- a-InGaZnO4 (cooling rate 3 K/ps), Zn atom (bonded to 4 O at 1.92 to 2.04 Å), defect-free, melt-quenched sample 3: LAK on r²SCAN geometries (remark: such values missed their lab check; a learned potential made the glass) C_Q (e²qQ/h) of ⁶⁷Zn -24.2 MHz